DFT results

HCOOH* → COOH* + H* on Mo(110) precovered with 7.1 F/nm², 1.12 nm² cell
functional: harmonic transition-state theory on optB88-vdW//rev-vdW-DF2
remark: the same calculation in rev-vdW-DF2 missed its lab check on clean surfaces' barriers; the barrier may be too high, as the path starts above the reactants' lowest state; the layer rearranges into a higher form than its reference, and a lower one may exist; any barrier to entering the layer is left out
common logarithm of the reaction probability per surface collision from the gas phase at 300 °C, layer blocking not included: 0.0